First-principles data

TbB2C2 (P4/mbm) was studied in DFT-r2SCAN (remark: 4f moments left out), where its magnetization M equals 0.00 μB per atom.
tetragonal KAcS₂ (No. 123) was studied in r²SCAN+rVV10, where its magnetization M equals 0.00 μB per atom.
Within DFT-r2SCAN, monoclinic Mg₂TaN₃ (No. 12) is found to have a magnetization M of 0.00 μB per atom.
Within r²SCANh, monoclinic Ga₃GeSbSiSe₃ (No. 4) is found to have a magnetization M of 0.00 μB per atom.
Within DFT-r2SCAN, monoclinic AgNi₂PdO₄ (No. 12) is found to have a magnetization M of 0.00 μB per atom.
Within DFT-r2SCAN, orthorhombic V₂SiO₅ (No. 70) is found to have a magnetization M of 0.00 μB per atom.
orthorhombic ZnHf₄Se₈ (No. 51) was studied in r²SCAN+rVV10, where its magnetization M equals 0.00 μB per atom.
Within r²SCAN+U, monoclinic Cs₃CuO₃ (No. 14) is found to have a magnetization M of 0.00 μB per atom.
orthorhombic CuSi₂N₃ (No. 44) was studied in DFT-HSE06, where its magnetization M equals 0.00 μB per atom.
SrNiH3 (Cmcm) was studied in DFT-r2SCAN, where its magnetization M equals 0.00 μB per atom.
Within DFT-r2SCAN, GaAl3 (Pm-3m) is found to have a magnetization M of 0.00 μB per atom.
Within r²SCAN+U, triclinic GaSnVO₅ (No. 2) is found to have a magnetization M of 0.00 μB per atom.
cubic CaNi₈F₂₄ (No. 200) was studied in DFT-r2SCAN, where its magnetization M equals 0.30 μB per atom.
hexagonal Ca₂Y₆SbSe₇ (No. 194) was studied in DFT-r2SCAN, where its magnetization M equals 0.00 μB per atom.
calcite-type FeBO₃ (No. 167) was studied in r²SCAN+U, where its magnetization M equals 0.00 μB per atom.
Within r²SCAN+U, orthorhombic Sr₂NiO₃ (No. 71) is found to have a magnetization M of 0.00 μB per atom.
tetragonal CuCd₂GaSe₄ (No. 121) was studied in DFT-r2SCAN, where its magnetization M equals 0.00 μB per atom.
Ca3AlO (Pm-3m) was studied in DFT-PBEsol, where its magnetization M equals 0.09 μB per atom.
Within r²SCAN+D4, orthorhombic CdV₂O₆ (No. 64) is found to have a magnetization M of 0.00 μB per atom.
Within DFT-HSE06, hexagonal WAl₂C₂ (No. 187) is found to have a magnetization M of 0.00 μB per atom.
Within DFT-r2SCAN, tetragonal La₃Ge₆N₁₁ (No. 100) is found to have a magnetization M of 0.00 μB per atom.
Within DFT-r2SCAN, cubic ScCo₄In (No. 216) is found to have a magnetization M of 1.07 μB per atom.
CaYSi4 (P6/mmm) was studied in DFT-PBEsol, where its magnetization M equals 0.00 μB per atom.
Mg2IrTcO6 (P-1) was studied in DFT-r2SCAN, where its magnetization M equals 0.00 μB per atom.